At the SG4 level, the (010) surface of Al1 N6 Sc2 Y3 (space group C2/m) (14.7 Å thick film) shows an ionization energy of 2.7 eV.
At the vdW-DF2 level, germanium on the indium site (Ge_In) in In1 Mg3 (space group P6_3/mmc) (1 in every 12 substituted) shows a density of states within about 0.4 eV of the Fermi energy of 0.429 states/eV per atom.
At the HSE06 hybrid DFT level, Al1 O3 Si1 (space group P-31m) shows an atomic volume of 11 Å³/atom.
According to r²SCAN+D3(BJ), Se4 Te1 Zr1 (space group C2/m) has an E_form of -0.8 eV/atom.
At the GAM level, a neutral Cs vacancy (8-fold site) in Cs3OsO4 (space group I4/mmm) (32-atom cell, from the pure elements) (remark: doubtful: it includes the strain energy of another functional's geometry) shows an E_f of 1.3 eV.
In experiments on Pb1 S2 Sn1 (teallite, Pnma), the density is 6.501 g/cm³. According to r2SCAN meta-GGA, Pb1 S2 Sn1 (space group C2/m) has a cell parameter a of 13.80 angstrom, a cell length b of 4.169 angstrom, a lattice parameter c of 7.236 angstrom, a theoretical density of 6.324 g/cc, an average nearest-neighbor distance ⟨dNN⟩ of 2.911 angstrom and a conventional-cell β of 100.2 degrees.
According to DFT-LDA, the neutral zinc vacancy (V_Zn) (site 2 of 3) in Mg2 Te7 Zn5 (space group Imm2) (28-atom host supercell) (remark: doubtful) has a total spin magnetic moment of the cell of 0.467 μ_B and a max. atomic spin moment ms of 0.164 μ_B.
Experiment gives undoped ZrSiO4 (body-centred tetragonal, I41/amd) a band gap of 6.5 eV (approximate experimental value). According to HSE06 hybrid DFT, chromium on the zirconium site (Cr_Zr) in zircon-type ZrSiO4 (1 in every 6 substituted) (remark: doubtful) has a computed largest energy gap near the Fermi level of 1.541 eV.